{"compound": "ordered CaHf0.5Zr0.5S3", "space_group": "R3", "system": "P on the S site (site 2 of 2), site fraction 1/18", "method": "PBE0@PBE", "computed gap between filled and empty levels [eV]": 1.787, "net spin moment of the cell [μB]": 1, "largest spin moment on one atom [μB]": 0.246}
{"compound": "ordered W0.75Mo0.25O3", "space_group": "Pmm2", "method": "GGA-PBEsol", "computed gap between filled and empty levels [eV]": 0.064}
{"compound": "Sc5InN6 (scandium indium nitride)", "space_group": "C2/m", "system": "neutral interstitial N, supercell of 24 atoms", "method": "GGA-PBE", "computed gap between filled and empty levels [eV]": 0.000}
{"compound": "B20 cobalt monosilicide", "system": "neutral B at an interstitial site, supercell of 32 atoms", "method": "GGA-PBEsol", "computed gap between filled and empty levels [eV]": 0.000}
{"compound": "SnSi2Ge3", "space_group": "I-4m2", "method": "GGA-PBE", "computed gap between filled and empty levels [eV]": 0.098}
{"compound": "MnCr2S4 (manganese thiochromite)", "space_group": "I41/amd", "system": "Au on the Mn site, site fraction 1/4", "method": "GGA-PBEsol", "remark": "doubtful: the moment doesn't fit the electron count, so bands are partly filled on this k-mesh", "computed gap between filled and empty levels [eV]": 0.000}
{"compound": "tellurium-I", "system": "substitutional Sb atom, x_Sb = 11.1%", "method": "r2SCAN+D3(BJ)", "computed gap between filled and empty levels [eV]": 0.000}
{"compound": "ordered Ge0.25Si0.75", "space_group": "P3", "system": "As on the Ge site (site 3 of 3), site fraction 1/9", "method": "revPBE", "computed gap between filled and empty levels [eV]": 0.000}
{"compound": "ordered Ga0.75Al0.25Sb", "space_group": "R3m", "system": "Ti on the Ga site (site 1 of 3), site fraction 1/12", "method": "GGA-PBE", "computed gap between filled and empty levels [eV]": 0.000}
{"compound": "2H-molybdenum(IV) selenide", "system": "neutral Se vacancy, biaxially strained by +3.6% in the (0001) plane, cell of 24 atoms", "method": "GFN1-xTB (tight binding)", "computed gap between filled and empty levels [eV]": 0.190}
{"compound": "SiGe", "space_group": "Pmna", "system": "P substituting for Ge, under -3% of biaxial strain in the (001) plane, 6.25% P", "method": "LDA", "computed gap between filled and empty levels [eV]": 0.000, "computed widest gap near the Fermi level [eV]": 0.277, "observed": "Si0.5Ge0.5 (alloy, amorphous): optical gap 1.43 eV (film, hydrogenated a-Si,Ge:H, about 50 at.% Ge, magnetron sputtered, Tauc plot)"}
{"compound": "YPtBi (yttrium platinum bismuth)", "space_group": "F-43m", "system": "neutral Pt antisite on the Bi site, supercell of 24 atoms", "method": "GGA-PBE", "computed gap between filled and empty levels [eV]": 0.000}
{"compound": "ordered Ge0.625Si0.375", "space_group": "P3m1", "system": "Ga on the Ge site (site 2 of 5), x_Ga = 20%", "method": "BLYP", "computed gap between filled and empty levels [eV]": 0.000}
{"compound": "Si (elemental silicon)", "space_group": "R-3m", "system": "substitutional Sb atom, (111)-oriented, in-plane biaxial strain of -2.4%, 1 of 32 sites doped", "method": "PW91", "computed gap between filled and empty levels [eV]": 0.000}
{"compound": "In2GaP3 (indium gallium phosphide)", "space_group": "P3m1", "system": "Si on the P site (site 5 of 6), x_Si = 16.7%", "method": "LDA", "computed gap between filled and empty levels [eV]": 0.000}
{"compound": "ordered GaTe0.5Se0.5", "space_group": "R3m", "system": "Bi on the Te site, ε_biaxial = -1.2%, strain plane (0001) in the ordered-cell basis, Bi doping level 14.3%", "method": "LDA", "computed gap between filled and empty levels [eV]": 0.000}
{"compound": "Al5BP6", "space_group": "Cm", "system": "neutral H interstitial, 36-atom cell", "method": "r2SCAN0", "computed gap between filled and empty levels [eV]": 2.306, "net spin moment of the cell [μB]": 1, "largest spin moment on one atom [μB]": 0.360}
{"compound": "CoSb3 (cobalt triantimonide)", "space_group": "Im-3", "system": "neutral Sb vacancy, supercell of 32 atoms", "method": "r²SCAN", "computed gap between filled and empty levels [eV]": 0.000}
{"compound": "spinel MnRh2O4", "system": "neutral Mn vacancy, supercell of 28 atoms", "method": "r²SCAN", "computed gap between filled and empty levels [eV]": 0.000}
{"compound": "Ba2ZrSnO6 (barium zirconium tin oxide)", "space_group": "P4/mmm", "system": "Bi on the Zr site, site fraction 1/4", "method": "HSE", "computed gap between filled and empty levels [eV]": 0.000}
{"compound": "rhombohedral diantimony tritelluride", "space_group": "R-3m", "method": "LDA", "computed gap between filled and empty levels [eV]": 0.086}
{"compound": "ZrPtSi (zirconium platinum silicide)", "space_group": "Pnma", "system": "Ir on the Pt site, x_Ir = 25%", "method": "r²SCAN", "computed gap between filled and empty levels [eV]": 0.000}
{"compound": "In4Al2P3Sb3", "space_group": "P3m1", "system": "neutral Sb vacancy (next to 3 Al and 1 In), supercell of 36 atoms", "method": "GGA-PBEsol", "remark": "doubtful: the moment doesn't fit the electron count, so bands are partly filled on this k-mesh", "computed gap between filled and empty levels [eV]": 0.000}
{"compound": "In4NP2As", "space_group": "R3m", "method": "GGA-PBE", "computed gap between filled and empty levels [eV]": 0.000}